Computed values

## alpha-aluminium oxide (R3̄c), Zr substitutional on Al next to a Ca substitutional on Al (Zr_{Al}–Ca_{Al}), charge +2, spin 1, about C1 symmetry, nucleus: Ca with 6 O at 2.06 to 2.37 Å, part of the defect, 4.08 Å from the atom with the most spin
r2SCAN on HSE06 geometries results
remark: the isotropic part lacks core polarization
isotropic ⁴³Ca hyperfine coupling a: -11.8 MHz
anisotropic ⁴³Ca hyperfine constant b (A∥ = a + 2b): -1.77 MHz